First-principles data

B3 BeS, As on the S site / the study of a defect (r2SCAN, against HSE06's band edges) / E_f(defect) at E_F = (E_V + E_C)/2 for the most favorable chemical potentials: 1.27 eV
HgCuAgSiSe4 (I-4), N on the Se site / the study of a defect (r2SCAN, against HSE06's band edges) / E_f(defect) at E_F = (E_V + E_C)/2 for the most favorable chemical potentials: 3.26 eV
GaCuTeSe (I212121), P on the Te site / the study of a defect (r2SCAN+rVV10, against HSE06's band edges) / E_f(defect) at E_F = (E_V + E_C)/2 for the most favorable chemical potentials: 0.22 eV
β-MoMgO4, Mg self-interstitial / the study of a defect (r2SCAN, against HSE06's band edges) / E_f(defect) at E_F = (E_V + E_C)/2 for the most favorable chemical potentials: 0.93 eV / midgap interstitial formation energy E_form relative to the elemental phase: -2.59 eV
Mg4TeSe2S (P-4m2), P on the Se site / the study of a defect (r2SCAN+rVV10, against HSE06's band edges, with one trapped carrier's self-interaction removed) / E_f(defect) at E_F = (E_V + E_C)/2 for the most favorable chemical potentials: 0.82 eV
BaSn3O4 (P-62c), interstitial Ni / the study of a defect (r2SCAN, against HSE06's band edges) / E_f(defect) at E_F = (E_V + E_C)/2 for the most favorable chemical potentials: 2.00 eV / nickel interstitial defect formation energy relative to the pure element, with the Fermi level at midgap: 1.58 eV
kesterite-type ZnCu2GeTe4, O interstitial defect / the study of a defect (r2SCAN, against HSE06's band edges) / E_f(defect) at E_F = (E_V + E_C)/2 for the most favorable chemical potentials: 1.93 eV / midgap interstitial formation energy E_form relative to the elemental phase: -0.75 eV
BN (F-43m), Pd on the B site / the study of a defect (r2SCAN, against HSE06's band edges) / E_f(defect) at E_F = (E_V + E_C)/2 for the most favorable chemical potentials: 10.80 eV
zircon-type ScVO4 (I41/amd), Fe on V's site / the study of a defect (r2SCAN, against HSE06's band edges) / E_f(defect) at E_F = (E_V + E_C)/2 for the most favorable chemical potentials: 2.10 eV
rhombohedral Al4C3, B on the C site / the study of a defect (r2SCAN+rVV10, against HSE06's band edges) / E_f(defect) at E_F = (E_V + E_C)/2 for the most favorable chemical potentials: 0.10 eV
Cu2InAlTe4 (copper indium aluminum telluride) (I-4), Co on the Cu site / the study of a defect (r2SCAN+rVV10, against HSE06's band edges) / E_f(defect) at E_F = (E_V + E_C)/2 for the most favorable chemical potentials: 0.61 eV
B-Nb2O5, Se interstitial defect / the study of a defect (r2SCAN, against HSE06's band edges) / E_f(defect) at E_F = (E_V + E_C)/2 for the most favorable chemical potentials: 1.07 eV / midgap interstitial formation energy E_form relative to the elemental phase: 1.07 eV
Ba3SiS5 (Pnma), P on S's site / the study of a defect (r2SCAN+rVV10, against HSE06's band edges) / E_f(defect) at E_F = (E_V + E_C)/2 for the most favorable chemical potentials: 0.69 eV
LaYO4 (Cm), N on the O site / the study of a defect (r2SCAN, against HSE06's band edges) / E_f(defect) at E_F = (E_V + E_C)/2 for the most favorable chemical potentials: 4.36 eV
B4C (Cm), Ti on the B site / the study of a defect (r2SCAN, against HSE06's band edges) / E_f(defect) at E_F = (E_V + E_C)/2 for the most favorable chemical potentials: 4.32 eV
6H-SiC (P63mc), Co on the Si site / the study of a defect (r2SCAN, against HSE06's band edges) / E_f(defect) at E_F = (E_V + E_C)/2 for the most favorable chemical potentials: 3.81 eV
Rb3GaSb2 (rubidium gallium antimonide) (Ibam), H interstitial defect / the study of a defect (r2SCAN+rVV10, against HSE06's band edges) / E_f(defect) at E_F = (E_V + E_C)/2 for the most favorable chemical potentials: 1.25 eV
SrCa2O3 (strontium calcium oxide) (P-3m1), Ag interstitial defect / the study of a defect (r2SCAN, against HSE06's band edges, with one trapped carrier's self-interaction removed) / E_f(defect) at E_F = (E_V + E_C)/2 for the most favorable chemical potentials: 5.35 eV / midgap interstitial formation energy E_form relative to the elemental phase: 5.35 eV
C2N2Se (Cmce), As on Se's site / the study of a defect (r2SCAN+rVV10, against HSE06's band edges) / E_f(defect) at E_F = (E_V + E_C)/2 for the most favorable chemical potentials: 0.77 eV
Sn2GeSi (I-42d), Li interstitial defect / the study of a defect (r2SCAN, against HSE06's band edges) / E_f(defect) at E_F = (E_V + E_C)/2 for the most favorable chemical potentials: 0.30 eV / midgap interstitial formation energy E_form relative to the elemental phase: -0.35 eV
MgO (magnesium oxide), Tl on the Mg site / the study of a defect (r2SCAN, against HSE06's band edges) / E_f(defect) at E_F = (E_V + E_C)/2 for the most favorable chemical potentials: 2.64 eV
ZnBeSi2As4 (I-4), In on the Si site / the study of a defect (r2SCAN, against HSE06's band edges) / E_f(defect) at E_F = (E_V + E_C)/2 for the most favorable chemical potentials: 0.07 eV / mid-gap defect formation energy minimised over sites and allowed chemical potentials: 0.07 eV
MgCd2Te3 (magnesium cadmium telluride) (Cc), H interstitial defect / the study of a defect (r2SCAN+rVV10, against HSE06's band edges) / E_f(defect) at E_F = (E_V + E_C)/2 for the most favorable chemical potentials: 1.96 eV
Bi2O2S (Pnnm), H interstitial defect / the study of a defect (r2SCAN, against HSE06's band edges) / E_f(defect) at E_F = (E_V + E_C)/2 for the most favorable chemical potentials: 0.39 eV